formula	space group	functional	hole effective mass (harmonic mean over directions) [m₀]
Ag2InBSe4	I-4	mTASK	0.725